Simulation summary

When the gas-phase reaction GaMe3(NHMe2) → GaMe3 + HNMe2 is calculated with a collision-limit estimate on CCSD(T)//PBE0-D3(BJ) (remark: not checked against measurements), the log10 of an upper bound on the high-pressure rate constant in s⁻¹ at 200 °C is 8.6, the log10 of an upper bound on the high-pressure rate constant in s⁻¹ at 300 °C is 10.2 and the log10 of an upper bound on the high-pressure rate constant in s⁻¹ at 400 °C is 11.4.

We ran r2SCAN+rVV10 on a rearranged configuration of clean monoclinic HfO$_2$(001) after HF adsorption at 17.1 molecules/nm² (surface unit cell of 1.05 nm²) (remark: a rebuilt layer, which a real surface needn't reach) and found that its shift of the vacuum level from the unmodified surface, relative to the potential deep in the slab is -1.11 eV.

When ZrO$_2$ in the antipolar Pbca structure with a cation-site Te doping level of 12.5% (fully relaxed, single Zr$_{28}$Te$_4$O$_{64}$ SQS) is calculated with DFT (LDA) (remark: not checked against measurements), the shortest axis of the pseudocubic unit cell is 5.024 angstrom, the intermediate-length cell edge in the pseudocubic setting is 5.064 angstrom and the longest edge of the pseudocubic cell is 5.242 angstrom.

When a surface Al atom (bonded to 6 Ru and 4 Al, and to Cl of the adsorbate; 0.1 Å below the adsorbate-free surface's top heavy atom) beside intact adsorbed WCl6 on bare RuAl(110) (coverage 1.00 per nm²) is calculated with PBEsol ΔSCF on r2SCAN+rVV10 geometries (remark: its lab check passed, but had no case like this; its calibration, in a metal, may not carry over; at best metastable, as a reacted form is lower), the Al 2p3/2 core-level binding energy relative to E$_F$ (calibrated against one experimental peak) is 72.22 eV.

We ran PBE0-D3(BJ)//ωB97X-D3(BJ) on the gas-phase dissociative ionization e⁻ + Zn(NHtBu) → Zn⁺ + NHtBu + 2 e⁻ (remark: not checked against measurements) and found that its E$_{th}$ (thermochemical, 0 K) is 10.06 eV.

When a single Rh atom adsorbed on Mo(100) is calculated with transition-state theory on r2SCAN+rVV10 with PBEsol's prefactor (remark: this method missed its lab check on barriers; the slab's magnetism may be an artefact), the surface-diffusion hop rate per path, lowest-barrier direction, 25 °C is 0.00056 s⁻¹, the surface-diffusion hop rate per path, lowest-barrier direction, 100 °C is 0.77 s⁻¹, the surface-diffusion hop rate per path, lowest-barrier direction, 250 °C is 2900 s⁻¹ and the surface-diffusion hop rate per path, lowest-barrier direction, 400 °C is 280000 s⁻¹.

We ran PBEsol on rescaled r2SCAN geometries on an added nitrogen atom in amorphous Ta$_2$N (mean over sampled cells, zero-point vibrations neglected) (remark: not checked against measurements; exchange with the host's own atoms wasn't searched, and may be easier; for H in metallic glasses such barriers are mostly above the measured ones; a learned potential made the glass) and found that its energy barrier to permeation per permeating atom measured from gas-phase N$_2$ is -0.38 eV and its energy barrier to diffusion E$_{diff}$ is 2.11 eV.

We ran PBE0-D3(BJ) on the gas-phase reaction cyclo[CH2CH2CH2CH2CH2] → cyclo[CH2CH2CH2CHCH] + H2 (remark: the same calculation in ωB97M-V missed its lab check on main-group barriers) and found that its activation enthalpy of an individual reaction step at 298 K is 473.7 kJ mol⁻¹ and its entropy of activation at 298 K and 1 bar for a single step is 19 J/(mol K).

When a surface Al atom (bonded to F and 3 O, and to 2 F of the adsorbate; 3.4 Å below the adsorbate-free surface's top heavy atom) beside intact adsorbed WF6 on a-Al$_2$O$_3$ (7.2 F/nm²) (coverage 0.90 × 10¹⁴ cm⁻²) is calculated with r2SCAN on r2SCAN+rVV10 geometries (remark: one small patch, and a learned potential made the glass; the surface is metastable, as it has a lower form; a bond of the surface opens), the Al Bader charge (ground state) is 2.53 e and the Bader charge on Al in the core-hole state, including the charge of the hole is 3.04 e.

We ran PBEsol + defect scattering theory on Re$_{\mathrm{Si}}$ in orthorhombic titanium disilicide (Fddd) (a shortest, b intermediate, c longest) (remark: not checked against measurements) and found that its direction-averaged residual resistivity per atomic percent in the dilute limit is 28.2 μΩ cm per at.%.

When a C atom (in C6H10; bonded to 3 H and C; one of 2 alike) of reacted 3-hexyne (turned into C7H13 (with CH3 from the slab, on Si)) on α-cristobalite SiO2(101) with 2.4 OSiMe3 and 2.4 OH per nm² (coverage 0.61 per nm²) is calculated with r2SCAN ΔSCF on r2SCAN+rVV10 geometries (remark: not checked against measurements; one of several forms of this termination; other products may be lower), the core-level C 1s binding-energy shift (relative to C bonded to 3 H and C in gaseous hexyne) is -1.46 eV, the initial-state part of the C 1s shift (relative to C bonded to 3 H and C in gaseous hexyne) is -0.40 eV and the final-state (screening) part of the C 1s shift (relative to C bonded to 3 H and C in gaseous hexyne) is -1.06 eV.

We ran r2SCAN molecular dynamics on one impact of a neutral 15 eV Ar atom on one-layer-thick 2D MoS$_2$ (incident along the normal, aimed at a point 0.1 Å from the highest Mo atom, on a line that passes 1.77 Å from S at the top and 1.80 Å from S at the top, slab at 0 K, depths below the host's highest atom, negative above it) (remark: one trajectory, not a mean) and found that its increase in potential energy at t = 1.3 fs is -0.02 eV, its increase in potential energy at t = 8.9 fs is 0.14 eV, its increase in potential energy at t = 16.7 fs is 1.26 eV, its increase in potential energy at t = 25.1 fs is 5.31 eV, its increase in potential energy at t = 31.5 fs is 9.02 eV and its increase in potential energy at t = 43.4 fs is 10.95 eV.

We ran ωB97M-V/SMD//B3LYP-D4 with no outer waters on the aqueous conversion of [HfF3(OH)2(H2O)]⁻ (octahedral, singlet) to [HfF3(OH)2(H2O)2]⁻ (pentagonal bipyramidal, singlet) (mass-balanced with liquid-phase water) (remark: not checked against measurements) and found that its standard Gibbs free energy change at 25 °C is 30.4 kJ mol⁻¹.

We ran RPBE//rev-vdW-DF2 on the reaction WO(Cp)* → WO* + (Cp)* on W(110) and found that its activation energy from the adsorbed reactant is 1.56 eV.

We ran RPBE//r2SCAN+rVV10 on the reaction GeCl2(g) + Cl* → GeCl3* (insertion in a surface bond) at a surface Si atom on Cl-covered Si(001)-2×1 (2.36 nm² cell) (remark: not checked against measurements) and found that its reactant adsorption energy (negative if bound) is 0.15 eV and its reaction energy relative to the separated reactants is 1.04 eV.

We ran HSE06 at r2SCAN's lattice on the (Al$_{\mathrm{Si}}$ + C$_{\mathrm{Si}}$) complex in β-silicon nitride (charge 0, C1 symmetry, local vibrational mode: the highest of 3) and found that its harmonic vibrational frequency is 1345 1/cm.

We ran ωB97X-D3(BJ) on gaseous RhHF2 (name: difluorohydridorhodium) and found that its Hirshfeld charge on Rh is 0.60 e, its Hirshfeld charge on H is 0.00 e, its Hirshfeld net atomic charge on each fluorine is -0.30 e, its spin population (Hirshfeld) of the rhodium atom is 1.65, its spin population (Hirshfeld) of the hydrogen atom is -0.01 and its minimum stockholder (Hirshfeld) spin population at an individual F atom is 0.17.

When zinc-blende SiC (3C, F-43m) containing 4.5×10²⁰ Ga atoms/cm³ in place of 0.926% of the Si atoms (neutral dopants arranged periodically, fixed undoped r2SCAN cell, without spin-orbit interaction) is calculated with TASK on r2SCAN geometries (remark: the same calculation in HSE06 missed its lab check), the computed Δ(E$_C$ − E$_V$) on doping for the host-like band edges is -0.038 eV.

When F_O in amorphous In-Ga oxide (In:Ga = 2:1) (O site originally coordinated by two Ga at 1.87 and 1.89 Å and two In at 2.41 and 2.47 Å) is calculated with DFT-HSE06 (remark: a learned potential made the glass; not checked against measurements; one site in one model), the energy of reaction of ½F$_2$ with the oxygen vacancy of charge 0 to give a filled site of charge +1 (Fermi level at the bottom of the conduction band, negative if energetically favourable) is -4.37 eV and the energy of reaction of ½F$_2$ with the oxygen vacancy of charge +2 to give a filled site of charge +1 (Fermi level at the bottom of the conduction band, negative if energetically favourable) is -3.78 eV.

When F occupying the oxygen site in a-Ga$_2$O$_3$ (oxygen position formerly bound to four gallium atoms at 1.86, 1.94, 2.05 and 2.08 Å, Fermi level at the bottom of the conduction band, relative to half a molecule each of F$_2$ and O$_2$) is calculated with DD-PBE0 (remark: a learned potential made the glass; not checked against measurements; one site in one model; a lower form of another sort isn't counted), the formation energy in charge state +1 is 0.95 eV.

We ran a collision-limit estimate on PBE0-D3(BJ) on the gas-phase reaction RuCp(allyl)(CO) → RuCp(allyl) + CO (remark: not checked against measurements) and found that its log10 of an upper bound on the high-pressure rate constant in s⁻¹ at 200 °C is -6.0, its log10 of an upper bound on the high-pressure rate constant in s⁻¹ at 300 °C is -1.8 and its log10 of an upper bound on the high-pressure rate constant in s⁻¹ at 400 °C is 1.2.

When the reaction [C5H6O2]H* + Ta(NMe2)5 → [C5H6O2]Ta(NMe2)4* + HNMe2 (Ta(NMe2)5 = pentakis(dimethylamido)tantalum) at a full inhibitor layer of acetylacetone (enol) (bound by Hacac → C5H7O2* + ½ H2; 2.5 per nm²) on clean Ru(0001) surface (A = 1.57 nm², P = 10 Pa) is calculated with transition-state theory on rev-vdW-DF2//r2SCAN+rVV10 (remark: not checked against measurements; from a constrained structure, not a true saddle; with estimated vibrations), the log10(r$_{net}$ / s⁻¹) per site at 150 °C, competing reactions neglected is -6.4, the log10(r$_{net}$ / s⁻¹) per site at 250 °C, competing reactions neglected is -6.5 and the log10(r$_{net}$ / s⁻¹) per site at 350 °C, competing reactions neglected is -6.5.

When a free-standing 1.48 nm diameter [100] nanowire of Pt (Fm-3m) (45 atoms per repeat, 300 K, current along the wire) is calculated with DFT-PBEsol (remark: not checked against measurements; the k-mesh may miscount a channel), the conductance in the ballistic limit (Fermi energy shifted by -0.2 eV) is 19.8 G₀, the conductance in the ballistic limit (Fermi energy shifted by -0.1 eV) is 19.9 G₀, the conductance in the ballistic limit (Fermi energy shifted by +0.1 eV) is 21.9 G₀ and the conductance in the ballistic limit (Fermi energy shifted by +0.2 eV) is 21.9 G₀.

When gaseous BH3(thf) (name: trihydrido(tetrahydrofuran)boron) is calculated with ωB97M-V//ωB97X-D3(BJ), the contribution of hydrogen 1s atomic orbitals to the molecular orbital that loses an electron on vertical ionization is 48 %, the contribution of boron 2p atomic orbitals to the molecular orbital that loses an electron on vertical ionization is 28 %, the contribution of oxygen 2p atomic orbitals to the molecular orbital that loses an electron on vertical ionization is 18 %, the proportion of the orbital losing an electron on vertical ionization that is not described by the free atoms' occupied shells is 5 % and the RMS radius of the orbital vacated by vertical ionization is 1.6 angstrom.